Computed values

r2SCAN+rVV10 run on Cl2 Mn1 O1 (#71) finished: site magnetic moment (max.) = 2.16 μB, saturation magnetization = 0.00 T, energy of the lowest non-ferromagnetic order relative to the ferromagnetic state = -235.4 meV per magnetic atom
r2SCAN+rVV10 run on Al2O2ClF (Pmmn) finished: formation energy = -3.08 eV atom⁻¹
HSE run on Fe2 Se2 Tl1 (#12) finished: computed minimum vertical gap between the valence and conduction bands = 1.33 eV
r²SCAN run on NaBa2CuO4 (I4/mmm) finished: cell volume per atom = 16.0 Å^3/atom
the RPA on formation and cohesion (on PBEsol's orbitals) run on Al1 Rh2 Sc1 (#225) finished: ΔEf^RPA = -1.11 eV atom⁻¹, atomisation energy per atom within the random phase approximation (RPA) = 5.52 eV atom⁻¹
r²SCAN run on L12 NbCo3, spin polarisation off finished: shear modulus = 147 GPa, E-modulus = 371 GPa
r²SCAN run on BaAlBO4 (P3c1) finished: total magnetic moment per atom = 0.00 μ_B/atom
HSE run on Ca1 La1 N1 S1 (#62) finished: computed bandgap energy = 2.17 eV